{"compound": "polar o-HfO2 with 6.25% of the cations replaced by La and 1.56% of the O sites left vacant as compensation", "system": "epitaxial constraint: polar phase (111), biaxial strain +1%, orientation of lowest energy for this phase, 1 SQS, Hf30La2O63", "method": "r2SCAN+rVV10", "unit-cell volume per cation site [Å^3]": 34.18, "mean in-plane stress (tensile positive) [GPa]": 3.6}
{"compound": "gaseous SbMe2(tBu)", "system": "name: (tert-butyl)dimethylantimony", "method": "G0W0@ωB97X-D3(BJ)//ωB97X-D3(BJ)", "remark": "not checked against measurements", "negative of the energy of occupied level 8 relative to vacuum, counted from the highest, degenerate levels grouped [eV]": 14.5, "negative of the energy of occupied level 9 relative to vacuum, counted from the highest, degenerate levels grouped [eV]": 15.0, "negative of the energy of occupied level 10 relative to vacuum, counted from the highest, degenerate levels grouped [eV]": 15.1, "negative of the energy of occupied level 11 relative to vacuum, counted from the highest, degenerate levels grouped [eV]": 16.5, "negative of the energy of occupied level 12 relative to vacuum, counted from the highest, degenerate levels grouped [eV]": 18.3, "negative of the energy of occupied level 13 relative to vacuum, counted from the highest, degenerate levels grouped [eV]": 22.1}
{"compound": "TiO2", "space_group": "P42/mnm", "system": "(111) surface, rutile-type structure, 15.3 Å slab, relaxed in the 1×1 cell, a corrugated cut whose sides interlock by 0.24 Å, with O outermost on both sides, on one of the slab's two faces, for the outermost O atom", "method": "r²SCAN", "remark": "may depend on the slab's thickness; the clean faces are a reconstruction, which may need heat to form", "outward displacement relative to the bulk-terminated position, lower of 2 distinct values [Å]": 0.11, "Δz relative to the bulk site, outward positive, highest of 2 distinct values [Å]": 0.18, "lateral displacement from the bulk site, lower of 2 distinct values [Å]": 0.15, "lateral displacement from the bulk site, the higher of its 2 distinct values [Å]": 0.72, "QTAIM charge (lower of the 2 different values it takes) [e]": -1.09, "QTAIM charge (higher of the 2 different values it takes) [e]": -0.84}
{"compound": "(110) surface of AlAs, otherwise clean", "system": "reaction SH* → S* + H* (decomposition of an adsorbed fragment; the group's H moves to a surface As atom that is three or more bonds from its site, and its S atom bonds to a surface Al atom that is two bonds from its site) at two bonded surface atoms (Al-SH and As-H), in-plane supercell area of 1.36 nm²", "method": "HSE06-D3(BJ)//r2SCAN+rVV10", "remark": "its k-points omit Γ, so the gap may be too wide", "theoretical thin-slab band gap with surface states for the starting surface [eV]": 2.27, "pre-reaction HOMO level of the slab relative to E_vac [eV]": -6.04, "E_LUMO of the slab vs. vacuum (before the step) [eV]": -3.77}
{"compound": "Cu-decorated Σ9 (114)[1-10] symmetric tilt grain boundary in fcc Ir", "system": "substitutional solute on the Ir site, 0.8 atoms nm⁻²", "method": "LAK + Landauer transport", "remark": "the same calculation in r2SCAN missed its lab check on pure metals' clean boundaries; a lower structure may exist; may not be converged", "impurity-induced excess boundary resistance (resistance × area) [fΩ m²]": 0.014, "RA product [fΩ m²]": 0.584, "mean electron reflectivity [%]": 54.0, "Landauer conductance per unit area [×10¹⁵ S/m²]": 0.9254}
{"compound": "reaction Mo(N(CH3)2)4* → Mo(N(CH3)2)3* + N(CH3)2* on Si-terminated tetragonal MoSi2(112) precovered with 4.8 H per nm²", "system": "in-plane cell area 1.65 nm²", "method": "harmonic transition-state theory on optB88-vdW//rev-vdW-DF2", "remark": "the same calculation in rev-vdW-DF2 missed its lab check on clean surfaces' barriers; the saddle has no imaginary mode on a rigid slab; the surface itself rearranges; may be too fast, as any rise to the separated fragments isn't counted", "log10(kf/s⁻¹) at 200 °C": 9.5, "log10(kf/s⁻¹) at 300 °C": 10.2, "log10(kf/s⁻¹) at 400 °C": 10.7}
{"compound": "bixbyite In2O3", "space_group": "#206", "system": "complex formed by an Al dopant on an In site and a N dopant on an O site, charge 0, spin 1/2, on the In site with 6 O at a mean 2.18 Å, about C1 symmetry, nucleus: O with 1 Al at 2.01 Å and 3 In at 2.21 to 2.26 Å, 2.68 Å from the atom with the most spin", "method": "r2SCAN on HSE06 geometries", "quadrupolar coupling constant χ of oxygen-17 [MHz]": 2.13, "spin density integrated over the atom's Voronoi cell [electrons]": 0.069}
{"compound": "Ge monolayer on Si(001)-(2×1), bare except at the reaction site", "system": "reaction SiHCl* → SiCl* + H* (decomposition of an adsorbed fragment; the group's H moves to a surface Ge atom that is bonded to its site) bridging neighbouring atoms of two dimers in one row (Ge and Ge), A = 2.36 nm² per surface cell", "method": "transition-state theory on rev-vdW-DF2//r2SCAN+rVV10", "remark": "r2SCAN+rVV10 missed its lab check on barriers; the reference surface relaxed to a lower form", "log₁₀ of the first-order rate constant for barrier crossing at 400 °C, in s⁻¹": 7.0, "log₁₀ of the first-order rate constant for barrier crossing at 600 °C, in s⁻¹": 8.5, "log₁₀ of the first-order rate constant for barrier crossing at 800 °C, in s⁻¹": 9.4, "log₁₀ of the first-order rate constant for barrier crossing at 1000 °C, in s⁻¹": 10.1}
{"compound": "pristine Ta(110)", "system": "Zn atom (in C2H5Zn; bonded to C, and to 3 Ta of the surface) of reacted ZnEt2 (split into C2H5Zn (on Ta) and C2H5 (on Ta)), adsorbed at an areal density of 0.81/nm²", "method": "PBEsol ΔSCF on r2SCAN+rVV10 geometries", "remark": "not checked against measurements; other products may be lower", "work-function-corrected Zn 2p3/2 core-level shift relative to Zn bonded to 2 C in gaseous ZnEt2 (adsorbate-free surface Φ added) [eV]": -2.35}
{"compound": "OH⁻ attack on a SiH2(GeH3)-GeH3 cluster representing SiGe with Si–Ge bond rupture in aqueous medium", "system": "with 4 extra explicit water molecules and 1 M etchant, via an associative route", "method": "PBE0-D3(BJ)/SMD//B3LYP-D4", "remark": "this method missed its lab check; ωB97M-V's barriers for Ge and SiGe are far above those from measured etch rates", "Gibbs free energy barrier at 25 °C (largest rise from the reactants or any preceding minimum) [kJ/mol]": 54.3, "log10 of the reaction rate per bond in 1/s from the Eyring equation at 25 °C with 1 M etchant": 3.3}
{"compound": "amorphous oxide of In and Zn in the atomic ratio 1:5", "system": "O atom (bonded to 4 Zn; 3.06 Å from the defect) at an O vacancy holding one H (charge -1; as H on metal; the missing O was bonded to 2 In and 2 Zn; nearest metals Zn at 1.8 Å, In at 2.3 Å, In at 2.4 Å, Zn at 2.7 Å and Zn at 3.6 Å)", "method": "r²SCAN", "remark": "not checked against measurements; a learned potential made the glass; it may ionize in a larger cell; metals trap two of the electrons, and in HSE06 such forms are almost never as stable as charge +1; without the cell's charged background, about 0.2 eV higher per unit of positive charge; with the core hole its sign may differ", "initial-state contribution to the O 1s binding energy shift from the average over O atoms in the defect-free film [eV]": 0.10, "initial-state O 1s core-level binding energy shift relative to the same atom in the defect-free structure [eV]": 0.07}
{"compound": "initially bare 4H-SiC(11-20) after adsorption of 1.9 I per nm²", "system": "surface area of 1.07 nm² per cell", "method": "r2SCAN+rVV10", "⟨q_Bader⟩ before modification, surface C sites taking up 1 added I [e]": -2.78, "Q_Bader (mean, after modification) of surface C bonded to 1 added I [e]": -2.18, "initial mean bond distance to back-bonded Si neighbors, intact bonds, for surface C that takes up 1 added I [Å]": 1.799, "mean C–Si back-bond length after modification, intact back bonds of surface C bonded to 1 added I [Å]": 1.896}